First-principles data

| formula | space group | system | theory | result |
|---|---|---|---|---|
| ZnGeSb2 | P-4m2, No. 115 | - | rev-vdW-DF2 | volume 24.9 Å³ per atom |
| MnCoB4 | Pmm2 | (110) surface, 7.1 Å film | DFT (r2SCAN) | density of states within about 0.2 eV of the Fermi level 0.369 states/eV per atom |